cubic Sr₆SnO₈ (Fm-3m, #225) by DFT (r2SCAN) -> lowest optical phonon frequency at Γ (imaginary shown as negative) 73.56 cm^-1, average lattice thermal conductivity at 300 K 5.541 W/m-K, average lattice thermal conductivity of the isotopically pure crystal at 300 K 5.561 W/m-K